DFT results

Formula & Case & Theory & Remark & log10 k$_{ads}$→TS (s⁻¹) at 25 °C, adsorbed state as reactant & log10 k$_{ads}$→TS (s⁻¹) at 250 °C, adsorbed state as reactant & log10 k$_{ads}$→TS (s⁻¹) at 600 °C, adsorbed state as reactant \\
\hline
mono-H-terminated Si(100)-(2×1) (one H bonded to each dimer atom) & etch step (*Si)2(*SiH)SiH + HF(g) + H2O(g) → (*Si)(*SiH)SiHF + *SiH + H2O(g) (HF breaking the Si-Si back bond, with H2O as the proton's relay), cell area 1.18 nm² & transition-state theory on rev-vdW-DF2//r2SCAN+rVV10 & r2SCAN+rVV10 missed its lab check on barriers & -12.2 & -2.3 & 2.9 \\